Q: What does PET-OMat-S (machine-learned potential) give for TiTaGeSi₃ [C222, #21] (remark: without LO-TO splitting)?
A: The highest optical phonon frequency at Γ is 407 cm^-1.